DFT results

Task: estimate the r2SCAN+rVV10 result for the reaction O-H* + Ru(EtCp)2 → O-Ru(EtCp)* + EtCpH (Ru(EtCp)2 = bis(ethylcyclopentadienyl)ruthenium) at a full inhibitor layer of methanesulfonic acid (bound by MeSO3H + OH* → CH3SO3* + H2O; 3.4 per nm²) on amorphous SiO₂ with 4.1×10¹⁴ OH/cm² (1.45 nm² cell) (remark: a spectator ligand has slipped on or left its metal; one patch of a glass that a learned potential made; the slab has a lower form).
Answer: reacting H-C distance at the transition state 2.56 angstrom, reacting Ru-O distance at the transition state 3.12 angstrom, reacting O-H distance at the transition state 1.31 angstrom, shortest reacting Ru–C distance at the TS (of 5) 2.13 angstrom and transition-state Ru···C separation, maximum of 5 reacting pairs 2.23 angstrom